NaCaCl<sub>3</sub> (space group No. 148) by r2SCAN+rVV10 -> mean atomic volume 26 Å³ per atom